DFT results

## InGaZnO4 quenched into the amorphous state at 3 K ps⁻¹, Ga atom (bonded to 4 O; 2.03 Å from the defect) at an O vacancy holding one H (charge +1; as H on metal; the missing O was bonded to 1 In and 2 Ga; nearest metals Ga at 1.5 Å, Ga at 2.0 Å, In at 2.5 Å, In at 3.2 Å and Ga at 3.6 Å)
HSE06 on r2SCAN geometries results
remark: such values missed their lab check; a learned potential made the glass; includes a lasting rearrangement of the glass
⁷¹Ga NMR quadrupolar coupling parameter C_Q: 18.2 MHz